Simulation summary

AgVP₂Se₆ (space group C2) was studied in PBE, where its density equals 4.25 g/cm³, its energy above competing phases equals 13 meV/atom and its cohesive energy equals 3.33 eV/atom.
Within r2SCAN, YW₂Ga₄ (space group I4/mmm) is found to have a volume of 16.8 Å³ per atom.
Within r2SCAN, Co₃Ni₂Be₄P (space group Cmmm) is found to have a net moment of 0.00 μB per atom.
Within r2SCAN, TmCd2 (space group P6/mmm) (remark: 4f moments left out) is found to have a net moment of 0.00 μB per atom.
CsPdPS₄ (space group I4/mcm) was studied in PBE, where its density equals 2.73 g/cm³, its energy above competing phases equals -60 meV/atom and its cohesive energy equals 3.56 eV/atom.
Within r2SCAN, Co₄Zn (space group P4₁2₁2) is found to have a net moment of 1.38 μB per atom.
Na₃WO₃N (space group Pmn2₁) was studied in r²SCAN+rVV10, where its volume equals 15.5 Å³ per atom.
KBaPb₆ (space group P6̄m2) (spin polarization neglected) was studied in r²SCAN+rVV10, where its density equals 8.86 g/cm³, its cohesive energy equals 3.06 eV/atom and its states at Fermi level equals 0.63 per eV per atom.
Within r²SCAN+rVV10, AgBiPd₂O₆ (space group Cmmm) is found to have a bulk modulus of 176 GPa.
Within r2SCAN, Ruddlesden-Popper SrLa2Al2O7 (space group I4/mmm) is found to have a calculated band gap of 3.31 eV.
NaC4 (space group P-3m1) was studied in r²SCAN+rVV10, where its calculated band gap equals 0.00 eV.
Within PBE force theorem, Monte Carlo, Mn₂PI (space group P3̄m1) (transition: Néel) is found to have a Néel temperature by the force theorem of 370 K.
Li₃RuO₄ (space group I4̄3m) was studied in HSE06, where its calculated least direct gap equals 2.79 eV.
Within r2SCAN, YNi₄CuSi₃ (space group Cmcm) is found to have a volume of 13.4 Å³ per atom.
V₅O₁₂ (space group P1̄) was studied in r2SCAN, where its net moment equals 0.06 μB per atom.
Within r2SCAN, GdGaUO₆ (space group P2₁) is found to have a volume of 13.6 Å³ per atom.